Simulation summary

We ran BEEF-vdW on NaCuO₂ (Cmcm) and found that its density is 3.51 g/cc.

We ran GGA-PBE on CsIr₂PS(001) surface (I4mm) and found that its surface energy σ is 0.21 J/m2.